First-principles data

Compound	Symmetry	System	Functional	Remark	Result
In3AsSb2	P1	-	HSE06	-	D(E) averaged from about 0.4 eV below to about 0.4 eV above EF 0.359 states/eV per atom
Y2Pd5Cu5	Pmmm	Pt substituting for Pd (next to 4 Cu, 5 Pd and 3 Y), 1 in 10	r2SCAN-L	doubtful: it includes the strain energy of another functional's geometry	substitution energy -0.38 eV
CoIn2	-	(101)-oriented film, about 8 Å thick, with Ni for the outermost Co	PBEsol	-	work function φ 4.46 eV
AlCl3	R-3	2D slab, 2 layers	r2SCAN+D3(BJ)	-	cleavage energy 0.20 J m⁻²